Simulation summary

- Sr₃Zn₂Ga₂ (C2/m, #12): r²SCAN hyperbolic bandwidth 0.00 eV, average interband ε₂ between 800 and 2500 nm 25
- Ta5Mo4Fe (P4/mmm): r²SCAN shear modulus of elasticity 81.6 GPa, elastic modulus (E) 219 GPa, Poisson's ratio 0.34, density 13.7 g/cm3, B 232 GPa, elastic anisotropy index Aᵁ 0.47